Computed values

* pristine Ru(0001), S atom (in C4H4S; bonded to C, and to 2 Ru of the surface) of reacted thiophene (rearranged), coverage 0.99 per nm²: r2SCAN+rVV10 (remark: other products may be lower) bond length S-C 1.79 Å, shortest bond length S-Ru (to the surface) 2.32 Å, longest bond length S-Ru (to the surface) 2.35 Å, height above the adsorbate-free surface's top heavy atom 2.0 Å
* electron-impact ion-pair formation from gas-phase WCl₂ giving WCl⁺ and Cl⁻: r2SCAN-D4//ωB97X-D3(BJ) (remark: not checked against measurements; a ground state's spin is unsure) thermochemical threshold energy at 0 K 8.96 eV
* Be-doped brookite TiO₂ (1 Be on Ti sites and 1 oxygen vacancy per 8 f.u.), lowest arrangement found, stress-free, space group P1: r2SCAN+rVV10 (remark: not checked against measurements; the brookite cell is partly reconstructed; the brookite cell's phonons weren't tested) shortest lattice constant 5.063 Å, middle lattice constant 5.448 Å, longest lattice constant 9.175 Å, volume per formula unit 31.63 Å³, largest displacement from an ideal site 1.27 Å
* amorphous HfO₂ with 6.7 OH/nm², reaction Ru(dmpd)2 → Ru(dmpd)* + dmpd* (Ru(dmpd)2 = bis(2,4-dimethylpentadienyl)ruthenium), 1.19 nm² cell: r2SCAN+rVV10 (remark: this method missed its lab check on barriers; a lower path may exist; crowded by its periodic images; one patch of a glass that a learned potential made; other bonds change too; the saddle may be that of another motion) activation barrier (from the adsorbed state) 2.97 eV, transition-state energy (relative to the separated reactants) 1.48 eV
* [NbO(C₃H₂O₄)(OH)(H₂O)₂] species in an aqueous medium, distorted octahedral, singlet, ligand bound by 2 carboxyl O; ligand, in any protonation state: malonate: ωB97M-V/SMD//B3LYP-D4 with no outer waters lowest Wiberg bond order from Nb to the ligand's carboxyl O 0.50, highest Wiberg bond order from Nb to the ligand's carboxyl O 0.62, Wiberg bond order from Nb to oxo 1.90, Wiberg bond order from Nb to hydroxide 0.91, lowest Wiberg bond order from Nb to water 0.20, highest Wiberg bond order from Nb to water 0.35
* reaction NbCp(CO)4* → NbCp(CO)3* + CO* on Si-terminated NbSi2(10-12): harmonic transition-state theory on RPBE//rev-vdW-DF2 (remark: the reactant is unbound in this method, so this means little) log10 of the forward rate constant in s⁻¹ (200 °C) 9.6, log10 of the forward rate constant in s⁻¹ (300 °C) 10.2, log10 of the forward rate constant in s⁻¹ (400 °C) 10.7
* C49-TiSi₂, (100) top surface, current along [001], single crystal with fully diffuse surfaces: r2SCAN + a Boltzmann size-effect model (remark: not checked against measurements; its bulk resistivity comes from a calculation that missed its lab check) thin-film resistivity at 295 K (5 nm thick) 28.5 μΩ cm, thin-film resistivity at 295 K (10 nm thick) 21.3 μΩ cm, thin-film resistivity at 295 K (20 nm thick) 17.2 μΩ cm
* lutetium-doped wurtzite AlN (16.7% of cation sites), (0001) film at +2% biaxial strain, one quasi-random Al40Lu8N48 cell, single domain: r2SCAN (remark: not checked against measurements) elastic constant C11 308 GPa, elastic constant C12 118 GPa, elastic constant C13 114 GPa, elastic constant C33 249 GPa, elastic constant C44 114 GPa
* gaseous CrBr3: PBE0-D3(BJ) dipole moment 0.23 D, HOMO energy -8.17 eV, calculated HOMO-LUMO gap 3.45 eV, zero-point energy 7.0 kJ/mol, standard entropy at 298 K 371 J/(mol K), harmonic wavenumber of the strongest infrared band 395 cm-1
* AlN(10-10), with one NH2 on each top Al and one H on each top N, C atom (in CH3Al; bonded to 3 H and Al) of the adsorbed product of the step N-H* + N-AlMe2* → (N)2AlMe* + CH4 (earlier: AlMe3 monomer binds at N-H and loses Me as CH4), coverage 1.08 per nm²: HSE06 ΔSCF on r2SCAN+rVV10 geometries (remark: its lab check passed, but had no case like this; the product may have lower forms) core-level C 1s binding energy (from the vacuum level of the adsorbate-free surface, calibrated to one measured line) 287.99 eV
* an isolated pair of neutral Na and Tl atoms, lowest electronic state found, relative to the separate atoms: scalar-relativistic Hartree-Fock (remark: not checked against measurements; lacks spin-orbit coupling, which matters here) interaction energy (1.5 Å apart) 16.17 eV, interaction energy (1.6 Å apart) 11.42 eV, interaction energy (1.8 Å apart) 5.959 eV, interaction energy (2 Å apart) 3.209 eV, interaction energy (2.2 Å apart) 1.639 eV, interaction energy (2.4 Å apart) 0.766 eV
* diamond cubic Si (Fd3̄m, no. 227), Zn–vacancy pair, charge -1, spin 1/2, about Cs symmetry, nucleus: Si with 4 Si at 2.36 to 2.38 Å, 4.01 Å from the atom with the most spin: PBEsol on HSE06 geometries (remark: the isotropic part lacks core polarization) isotropic ²⁹Si hyperfine coupling a -10.4 MHz, axial ²⁹Si hyperfine coupling b (A∥ = a + 2b) -1.29 MHz